Computed values

r2SCAN+rVV10 predicts that Ga2PdBr8 (C2/m) has a ρ of 4.31 g/cm^3, a formation energy with respect to competing phases of 1 meV atom⁻¹ and an atomization energy per atom of 2.80 eV/atom.
DFT-PBE gives Al2EuCs4Te6 (C2/m) a ρ of 3.92 g/cm^3, a formation energy with respect to competing phases of 47 meV atom⁻¹ and an atomization energy per atom of 3.01 eV/atom.
r2SCAN+U predicts that Li4FeO5 (P-1) has a ρ of 3.26 g/cm^3 and a formation energy with respect to competing phases of 67 meV atom⁻¹.
DFT-r2SCAN predicts that PbPtF6 (R-3) has a ρ of 8.16 g/cm^3, a formation energy with respect to competing phases of -138 meV atom⁻¹ and an atomization energy per atom of 3.72 eV/atom. In the lab, PbPtF6 (BaGeF6 type, R-3m) shows a density of 7.98 g/cm³ (powder).
DFT-PBE predicts that YScCu4Si4 (P4/mmm) has a ρ of 5.42 g/cm^3, a formation energy with respect to competing phases of 7 meV atom⁻¹, an atomization energy per atom of 4.61 eV/atom and a density of states at the Fermi energy of 0.23 per eV per atom.
DFT-PBE gives MoTi3 (Fm-3m) a ρ of 6.00 g/cm^3, a formation energy with respect to competing phases of 51 meV atom⁻¹, an atomization energy per atom of 5.53 eV/atom and a density of states at the Fermi energy of 1.76 per eV per atom.
DFT-PBE predicts that Bi2BrCl5 (P1) has a ρ of 3.58 g/cm^3, a formation energy with respect to competing phases of 0 meV atom⁻¹ and an atomization energy per atom of 2.69 eV/atom.
DFT-r2SCAN gives Ti6BaS8 (P-6) a ρ of 4.22 g/cm^3, a formation energy with respect to competing phases of 38 meV atom⁻¹, an atomization energy per atom of 5.31 eV/atom and a density of states at the Fermi energy of 0.42 per eV per atom.
DFT-PBE gives Ru2MnTe (Fm-3m) a ρ of 10.32 g/cm^3, a formation energy with respect to competing phases of 273 meV atom⁻¹, an atomization energy per atom of 4.81 eV/atom and a density of states at the Fermi energy of 0.49 per eV per atom.
DFT-PBE predicts that BiNaSe2 (R-3m) has a ρ of 5.86 g/cm^3, a formation energy with respect to competing phases of -64 meV atom⁻¹ and an atomization energy per atom of 2.95 eV/atom. Experimentally, BiNaSe2 (NaCl type, disordered cations, Fm-3m) has a density of 6.4 g/cm³ (powder, pycnometer).
r2SCAN+D3 predicts that orthorhombic iodine has a ρ of 5.06 g/cm^3 and a formation energy with respect to competing phases of 0 meV atom⁻¹. In the lab, it shows a density of 4.95 g/cm³ (orthorhombic, 293 K, X-ray diffraction).
r2SCAN+U gives VTiF6 (P-1) a ρ of 3.26 g/cm^3.
DFT-r2SCAN predicts that Al3B2P5O20 (C2) has a ρ of 2.46 g/cm^3, a formation energy with respect to competing phases of 13 meV atom⁻¹ and an atomization energy per atom of 5.93 eV/atom.
DFT-r2SCAN gives Fe2SrSe4 (I4/m) a ρ of 4.77 g/cm^3, a formation energy with respect to competing phases of 2 meV atom⁻¹ and an atomization energy per atom of 3.96 eV/atom.
DFT-r2SCAN gives NaLi2LuP2 (P-3m1) a ρ of 4.41 g/cm^3 and an atomization energy per atom of 3.59 eV/atom.
DFT-r2SCAN predicts that AlZnLi3S4 (P21) has a ρ of 2.41 g/cm^3, a formation energy with respect to competing phases of 25 meV atom⁻¹ and an atomization energy per atom of 3.76 eV/atom.
r2SCAN+U predicts that VRb2O3 (Cmcm) has a ρ of 4.39 g/cm^3 and a formation energy with respect to competing phases of 20 meV atom⁻¹.
DFT-r2SCAN predicts that RhFeBa3O7 (I4mm) has a ρ of 6.73 g/cm^3, a formation energy with respect to competing phases of 36 meV atom⁻¹, an atomization energy per atom of 5.18 eV/atom and a density of states at the Fermi energy of 0.29 per eV per atom.
r2SCAN+rVV10 gives Ca3CsI6 (P-1) a ρ of 3.93 g/cm^3, a formation energy with respect to competing phases of 80 meV atom⁻¹ and an atomization energy per atom of 3.28 eV/atom.
DFT-PBE predicts that Ra2Tl2O5 (Cc) has a ρ of 8.70 g/cm^3 and an atomization energy per atom of 3.97 eV/atom.
r2SCAN+rVV10 gives CrMn2O6 (P42/mnm) a ρ of 5.19 g/cm^3, a formation energy with respect to competing phases of 14 meV atom⁻¹ and an atomization energy per atom of 5.20 eV/atom.
DFT-PBE gives AgBaAs (P63/mmc) a ρ of 6.25 g/cm^3, a formation energy with respect to competing phases of -89 meV atom⁻¹, an atomization energy per atom of 3.27 eV/atom and a density of states at the Fermi energy of 0.003 per eV per atom.
r2SCAN+U predicts that Fe4CoLi2O8 (P1) has a ρ of 3.84 g/cm^3 and a formation energy with respect to competing phases of 83 meV atom⁻¹.
DFT-r2SCAN gives InKAt4 (I41/a) a ρ of 5.55 g/cm^3 and a formation energy with respect to competing phases of 28 meV atom⁻¹.
DFT-r2SCAN predicts that Al5CuPd2La2 (Ibam) has a ρ of 5.80 g/cm^3, a formation energy with respect to competing phases of 29 meV atom⁻¹, an atomization energy per atom of 4.49 eV/atom and a density of states at the Fermi energy of 0.47 per eV per atom.
r2SCAN+U gives MnO (Pa-3) a ρ of 4.89 g/cm^3 and a formation energy with respect to competing phases of 101 meV atom⁻¹. Measurements on MnO (Fm-3m) find a density of 5.4 g/cm³ (given as specific gravity).
DFT-r2SCAN gives cesium platinide (P63/mmc) (spin-paired calculation) a ρ of 6.71 g/cm^3 and an atomization energy per atom of 2.43 eV/atom.
DFT-r2SCAN gives NaFeS2 (P1) a ρ of 2.59 g/cm^3, a formation energy with respect to competing phases of 44 meV atom⁻¹ and an atomization energy per atom of 3.78 eV/atom.
r2SCAN+U gives LiCoAsO4 (Cmcm) a ρ of 4.57 g/cm^3 and a formation energy with respect to competing phases of 0 meV atom⁻¹.
r2SCAN+D3 gives LuSb3F12 (Cm) a ρ of 5.50 g/cm^3 and a formation energy with respect to competing phases of 54 meV atom⁻¹.
r2SCAN+U predicts that W2CoLi2O8 (P-1) has a ρ of 6.95 g/cm^3 and a formation energy with respect to competing phases of -9 meV atom⁻¹.
r2SCAN+rVV10 predicts that YCsTe4 (P4/nbm) has a ρ of 5.50 g/cm^3, a formation energy with respect to competing phases of -14 meV atom⁻¹ and an atomization energy per atom of 3.66 eV/atom.